First-principles data

| compound | functional | remark | result |
|---|---|---|---|
| substitutional O at the Se site in a freestanding 2H-WSe₂ monolayer under a tensile biaxial strain of 4% | DFT-HSE06 | not checked against measurements | neutral-state formation energy with gaseous O₂ and solid selenium as the reference phases -0.72 eV |
| Cl on S's site beside a vacancy of S across the layer in free-standing monolayer 2H-MoS2 | rev-vdW-DF2 | not checked against measurements | neutral formation energy with elemental references Cl₂ gas and α-sulfur 3.40 eV |
| Zr_W–H_ad complex in free-standing monolayer 2H-WS₂ | DFT-HSE06 | the same atoms are lower as another defect; not checked against measurements | formation energy when neutral (from hcp Zr, H2 gas and bcc W) -0.17 eV |